r²SCAN+U predicts that orthorhombic Gd3UO4Cl4 (Pmm2) has a nearest-neighbour Gd–O distance of 2.27 angstrom, a nearest-neighbour U–O distance of 2.37 angstrom, a nearest-neighbour U–Cl distance of 3.08 angstrom and a nearest-neighbour Gd–Cl distance of 3.11 angstrom.